Calculated properties

Formula, Space group, System, Method, (0001) out-of-plane strain [%]
Si3Ge5, "R3m, no. 160", (0001) in-plane biaxial strain of +1.5%, HSE06, -0.505